Simulation summary

monoclinic HfO2, N_{O}-Sc_{Hf} pair, charge -1, spin 1/2, on the O site with 4 Hf at a mean 2.20 Å, about C1 symmetry, nucleus: O with 2 Hf at 2.04 to 2.10 Å and 1 Sc at 2.07 Å, 2.63 Å from the atom with the most spin, mean of 2 alike by PBEsol on HSE06 geometries (remark: this charge is never the stable one; the sign means little, as η is near 1) → ¹⁷O quadrupole coupling constant -1.01 MHz
monoclinic ZrO2 (space group P21/c), Al on Zr's site next to Ge on Zr's site, charge 0, spin 1/2, about C1 symmetry, nucleus: O with 1 Al at 1.88 Å and 2 Zr at 2.02 to 2.15 Å, 2.61 Å from the atom with the most spin by r2SCAN on HSE06 geometries (remark: a lower, rearranged state exists) → ¹⁷O quadrupole coupling constant -0.76 MHz, net unpaired spin inside the atomic Voronoi polyhedron 0.021 electrons